Computed values

Zr₄CuSe₄S₄ in No. 119 by HSE06 -> electronic density of states near the Fermi level (within about 0.4 eV) 0.267 states/eV per atom
YGaAl₆N₈ in No. 111 by r²SCAN -> a-axis length 4.504 angstrom, lattice constant c 8.981 angstrom